Crystal & Symmetry & System & Theory & Result \\
\hline
BaTi2Bi2 & I4/mmm & - & DFT (r2SCAN) & density 7.22 g/cm3; E_hull (compound itself excluded from the hull) 41 meV/atom; cohesive energy 3.75 eV/atom; D(EF) 0.32 per eV per atom \\
Y2HfO5 & C2/m & - & DFT (r2SCAN) & E_f -3.8 eV/atom \\
(11-20) Ta3Fe3BiSb2 surface & P3m1 & spin-paired calculation & DFT (r2SCAN) & surface energy γ 2.1 J/m² \\
InSnAs & P-3m1 & - & r2SCAN+rVV10 & E_f -0.1 eV/atom \\
Mn2VF6 & P-31m & - & r2SCAN+U & bulk modulus B 89 GPa \\
Zn6TeSe4O5(TeO3) & P21 & no spin & r2SCAN+rVV10 & E_f -1.1 eV/atom \\
BaZn3 & R-3m & spin-paired calculation & DFT (r2SCAN) & E_f -0.2 eV/atom \\
Mn4Cu3Ga & P4/mmm & - & DFT (r2SCAN) & magnetic moment 0.0 μ_B/atom \\